formula & symmetry & method & softest optical mode frequency at q = 0 (negative if unstable) [cm^-1] \\
\hline
Ti2InS3 & P-3m1 & PET-OMat-S (machine-learned potential) & -25.13 \\